compound & symmetry & case & functional & remark & result \\
\hline
(001) Cu4Y surface & I4/mmm & 6.7 Å thin film & r2SCAN & - & mean distance to the nearest neighbour 2.441 Å; distance between the film's outermost nuclei 4.529 Å; shortest distance between two atoms 2.346 Å \\
(110) PtCo2 surface & I4/mmm & 3.7 Å thin film & PBEsol & - & mean distance to the nearest neighbour 2.353 Å; distance between the film's outermost nuclei 1.934 Å; shortest distance between two atoms 2.269 Å \\
(110) Al5NiCoRu3 surface & P4mm & 8.3 Å thin film & PBEsol & - & mean distance to the nearest neighbour 2.483 Å; distance between the film's outermost nuclei 6.329 Å; shortest distance between two atoms 2.389 Å \\
(11-20) Al4AgCo2Ir surface & R-3m & 6.3 Å thin film & r2SCAN & - & mean distance to the nearest neighbour 2.499 Å; distance between the film's outermost nuclei 4.536 Å; shortest distance between two atoms 2.434 Å \\
In3MgBa & - & (100) thin film, approx. thickness 7 Å, Al instead of the outermost In & PBEsol & - & mean distance to the nearest neighbour 2.947 Å; height between the outermost atoms 4.799 Å; distance from a replaced site to the nearest atom of the rest of the film 2.772 Å \\
(100) Zr2HfN surface & Cmc2_1 & 8.0 Å thin film & r2SCAN & - & mean distance to the nearest neighbour 2.172 Å; distance between the film's outermost nuclei 6.363 Å; shortest distance between two atoms 2.100 Å \\
Zr4N5 & - & (100) film, about 11 Å thick, with C for the outermost N & PBEsol & - & mean distance to the nearest neighbour 2.104 Å; height between the outermost atoms 10.06 Å; distance from a replaced site to the nearest atom of the rest of the film 2.186 Å \\
(11-20) AgW6 surface & R-3 & 11.9 Å thin film & r2SCAN & - & mean distance to the nearest neighbour 2.686 Å; distance between the film's outermost nuclei 10.85 Å; shortest distance between two atoms 2.656 Å \\
(001) IrRu5Ti6 surface & Immm & 19.4 Å thin film & r2SCAN & - & mean distance to the nearest neighbour 2.609 Å; distance between the film's outermost nuclei 17.50 Å; shortest distance between two atoms 2.482 Å \\
(100) Hf5N4 surface & I4/m & 14.2 Å thin film & r2SCAN & - & mean distance to the nearest neighbour 2.169 Å; distance between the film's outermost nuclei 13.43 Å; shortest distance between two atoms 2.079 Å \\
(10-10) Al3Zn2NiY3 surface & P-62m & 6.0 Å thin film & r2SCAN & - & mean distance to the nearest neighbour 2.659 Å; distance between the film's outermost nuclei 4.716 Å; shortest distance between two atoms 2.570 Å \\
(110) NiMoTi4 surface & P4/mmm & 4.4 Å thin film & r2SCAN & - & mean distance to the nearest neighbour 2.449 Å; distance between the film's outermost nuclei 2.184 Å; shortest distance between two atoms 2.371 Å \\
(010) α-IrLi2O3 surface & - & 12.6 Å thin film & r2SCAN & - & mean distance to the nearest neighbour 1.951 Å; distance between the film's outermost nuclei 12.83 Å; shortest distance between two atoms 1.716 Å \\
(110) Ru3Nb2Ti surface & P4/mmm & 6.4 Å thin film & r2SCAN & - & mean distance to the nearest neighbour 2.646 Å; distance between the film's outermost nuclei 4.601 Å; shortest distance between two atoms 2.574 Å \\
Zr6AuAg & I4/mmm & (100) surface, 9.0 Å film & r2SCAN & - & mean distance to the nearest neighbour 2.939 Å; distance between the film's outermost nuclei 6.774 Å; shortest distance between two atoms 2.866 Å \\
(010) VZrS4 surface & Pc & 18.1 Å thin film & r2SCAN & - & mean distance to the nearest neighbour 2.359 Å; distance between the film's outermost nuclei 18.00 Å; shortest distance between two atoms 2.154 Å \\
(001) alpha-cristobalite GeO2 surface & - & 5.4 Å thin film & r2SCAN & - & mean distance to the nearest neighbour 1.697 Å; distance between the film's outermost nuclei 4.871 Å; shortest distance between two atoms 1.629 Å \\
K4OBr2 & I4/mmm & (100) surface, 12.8 Å film & HSE06 & - & mean distance to the nearest neighbour 2.786 Å; distance between the film's outermost nuclei 10.87 Å; shortest distance between two atoms 2.513 Å \\
Ga4WMoSb2O16 & Immm & - & r2SCAN & doubtful: the cells may be in different spin or electronic states, so their differences needn't come from the stated change & mean distance to the nearest neighbour 1.958 Å; mean distance from Mo to its 6 nearest neighbours 1.962 Å; mean distance from W to its 6 nearest neighbours 1.946 Å \\
ordered In0.25Ga0.75 & - & (100) thin film, thickness ≈ 8 Å, indexed as {110} in the underlying tetragonal cell, Pd substituted for the outermost Ga & PBEsol & - & mean distance to the nearest neighbour 2.670 Å; height between the outermost atoms 7.534 Å; distance from a replaced site to the nearest atom of the rest of the film 2.546 Å \\
(100) ThLa2CaN4 surface & I4/mmm & 5.1 Å thin film & HSE06 & - & mean distance to the nearest neighbour 2.289 Å; distance between the film's outermost nuclei 2.567 Å; shortest distance between two atoms 2.220 Å \\
(110) Ni2CoV3 surface & P4/mmm & 3.5 Å thin film & r2SCAN & - & mean distance to the nearest neighbour 2.348 Å; distance between the film's outermost nuclei 1.748 Å; shortest distance between two atoms 2.307 Å \\
TiCoAl & P-62m & (10-10) surface, 19.9 Å film & r2SCAN & - & mean distance to the nearest neighbour 2.450 Å; distance between the film's outermost nuclei 18.25 Å; shortest distance between two atoms 2.373 Å \\
GaCuAu4 & - & (010) thin film, thickness ≈ 11 Å, indexed as {001} in the underlying tetragonal cell, Pt substituted for the outermost Au & PBEsol & - & mean distance to the nearest neighbour 2.567 Å; height between the outermost atoms 8.451 Å; distance from a replaced site to the nearest atom of the rest of the film 2.490 Å \\